First-principles data

Crystal & Case & Functional & Remark & Result \\
\hline
bare NiAl(110) surface & surface Ni atom (bonded to 6 Al and 4 Ni, and to Cl of the adsorbate; 0.2 Å below the adsorbate-free surface's top heavy atom; one of 2 alike) beside reacted SiMeCl3 (split into CH3Cl2Si (on Ni) and Cl (on Al and Ni)), adsorbed at an areal density of 1.08/nm² & RPBE ΔSCF on r²SCAN+rVV10 geometries & its lab check passed, but had no case like this; other products may be lower & Ni 2p3/2 core-level binding energy relative to E_F (calibrated against one experimental peak) 852.45 eV; E_B(Ni 2p3/2) − E_B(substrate Ni 2p3/2) -0.42 eV \\
reaction Ru(EtCp)(dmpd)* + O* → Ru(CH3C(CH)CHC(CH2)CH3)(EtCp)* + OH* on Ru(10-15) & dmpd: 2,4-dimethylpentadienyl & optB88-vdW//rev-vdW-DF2 & this method puts whole depositions too far uphill & reaction energy with each species adsorbed separately -0.94 eV \\